DFT results

- LaTe2S in Cmcm: r2SCAN+rVV10 mean Bader charge (La) 1.83 e, mean Bader charge (Te) -0.25 e, mean Bader charge (S) -1.32 e
- yttrium cobalt silicide Y3Co4Si4 in I-43m: DFT-r2SCAN mean Bader charge (Y) 1.64 e, mean Bader charge (Co) -0.73 e, mean Bader charge (Si) -0.50 e
- intermetallic CaRh2Al9 in P6/mmm: DFT-r2SCAN mean Bader charge (Ca) 1.42 e, mean Bader charge (Rh) -5.22 e, mean Bader charge (Al) 1.00 e
- Sr2PtGe2 in C2/m: DFT-r2SCAN mean Bader charge (Sr) 1.38 e, mean Bader charge (Pt) -1.30 e, mean Bader charge (Ge) -0.73 e
- BaGa2As in Cm: r2SCAN+rVV10 mean Bader charge (Ba) 1.25 e, mean Bader charge (Ga) -0.09 e, mean Bader charge (As) -1.08 e
- Mg2Pd8P in P4/mmm: DFT-r2SCAN mean Bader charge (Mg) 1.62 e, mean Bader charge (Pd) -0.42 e, mean Bader charge (P) 0.09 e
- intermetallic Ca2Ag3ZnAl4 in P-4m2: DFT-r2SCAN mean Bader charge (Ca) 1.41 e, mean Bader charge (Ag) -1.87 e, mean Bader charge (Zn) -0.80 e, mean Bader charge (Al) 0.90 e
- cesium rubidium titanium telluride CsRbTiTe3 in C2/m: r2SCAN+rVV10 mean Bader charge (Cs) 0.79 e, mean Bader charge (Rb) 0.80 e, mean Bader charge (Ti) 1.49 e, mean Bader charge (Te) -1.03 e
- B31 RhGe: DFT-r2SCAN mean Bader charge (Rh) -0.42 e, mean Bader charge (Ge) 0.42 e
- La2Pd4As3Te in P-4m2: DFT-r2SCAN mean Bader charge (La) 1.65 e, mean Bader charge (Pd) -0.46 e, mean Bader charge (As) -0.44 e, mean Bader charge (Te) -0.12 e
- intermetallic Hf3Mn2Zn in P4/mmm: DFT-r2SCAN mean Bader charge (Hf) 1.01 e, mean Bader charge (Mn) -0.96 e, mean Bader charge (Zn) -1.12 e
- intermetallic La2Pd15Ag2 in R-3m: DFT-r2SCAN mean Bader charge (La) 1.73 e, mean Bader charge (Pd) -0.25 e, mean Bader charge (Ag) 0.13 e
- Ta4NiIr in I422: DFT-r2SCAN mean Bader charge (Ta) 0.78 e, mean Bader charge (Ni) -1.05 e, mean Bader charge (Ir) -2.06 e
- TlBaSrYCu2O7 in Pm: r2SCAN+U mean Bader charge (Tl) 1.37 e, mean Bader charge (Ba) 1.56 e, mean Bader charge (Sr) 1.61 e, mean Bader charge (Y) 2.24 e, mean Bader charge (Cu) 1.10 e, mean Bader charge (O) -1.28 e
- C9H24Ga2N2 in P2/c: r2SCAN+rVV10 mean Bader charge (N) -1.12 e, mean Bader charge (H) 0.01 e, mean Bader charge (Ga) 1.34 e, mean Bader charge (C) -0.08 e
- potassium silver yttrium bromide K2AgYBr6 in P21/c: r2SCAN+rVV10 mean Bader charge (K) 0.85 e, mean Bader charge (Ag) 0.56 e, mean Bader charge (Y) 2.08 e, mean Bader charge (Br) -0.72 e
- intermetallic FeRuPt14 in Amm2: DFT-r2SCAN mean Bader charge (Fe) 1.01 e, mean Bader charge (Ru) 0.41 e, mean Bader charge (Pt) -0.10 e
- sodium cerium telluride NaCeTe2 in R-3m: r2SCAN+rVV10 mean Bader charge (Na) 0.86 e, mean Bader charge (Ce) 1.71 e, mean Bader charge (Te) -1.28 e
- intermetallic La4MgRu in F-43m: DFT-r2SCAN mean Bader charge (La) 0.68 e, mean Bader charge (Mg) -0.65 e, mean Bader charge (Ru) -1.93 e
- intermetallic Mg8NiIr2 in C2/m: DFT-r2SCAN mean Bader charge (Mg) 1.49 e, mean Bader charge (Ni) -3.35 e, mean Bader charge (Ir) -4.28 e
- intermetallic Ba3Pt2In3 in Cmcm: DFT-r2SCAN mean Bader charge (Ba) 1.18 e, mean Bader charge (Pt) -1.46 e, mean Bader charge (In) -0.21 e
- palladium platinum selenide Pd2PtSe4 in Imma: DFT-r2SCAN mean Bader charge (Pd) 0.20 e, mean Bader charge (Pt) 0.17 e, mean Bader charge (Se) -0.14 e
- copper oxide Cu2O in Pn-3m: DFT-r2SCAN mean Bader charge (Cu) 0.57 e, mean Bader charge (O) -1.14 e
- potassium thallium uranium chloride KTl2UCl6 in C2/m: r2SCAN+U mean Bader charge (K) 0.87 e, mean Bader charge (Tl) 0.78 e, mean Bader charge (U) 2.13 e, mean Bader charge (Cl) -0.76 e
- cubic perovskite RbMgF3 in Pm-3m: DFT-r2SCAN mean Bader charge (Rb) 0.89 e, mean Bader charge (Mg) 1.80 e, mean Bader charge (F) -0.90 e
- intermetallic Sc2MgPd9 in P4/mmm: DFT-r2SCAN mean Bader charge (Sc) 1.66 e, mean Bader charge (Mg) 1.61 e, mean Bader charge (Pd) -0.55 e
- hollandite TiO2 in I4/m: DFT-r2SCAN mean Bader charge (Ti) 2.35 e, mean Bader charge (O) -1.17 e
- LaSiO3F in P-62c: DFT-r2SCAN mean Bader charge (La) 2.32 e, mean Bader charge (Si) 3.32 e, mean Bader charge (O) -1.61 e, mean Bader charge (F) -0.81 e
- intermetallic LaIn4 in Imma: DFT-r2SCAN mean Bader charge (La) 1.30 e, mean Bader charge (In) -0.33 e
- Sc12Ni6Ga in Im-3: DFT-r2SCAN mean Bader charge (Sc) 1.26 e, mean Bader charge (Ni) -1.90 e, mean Bader charge (Ga) -2.63 e
- Fe2Se3S in Pm: DFT-r2SCAN mean Bader charge (Fe) 0.67 e, mean Bader charge (Se) -0.27 e, mean Bader charge (S) -0.53 e
- intermetallic Ta6Fe5Ni in Immm: DFT-r2SCAN mean Bader charge (Ta) 0.84 e, mean Bader charge (Fe) -0.82 e, mean Bader charge (Ni) -0.97 e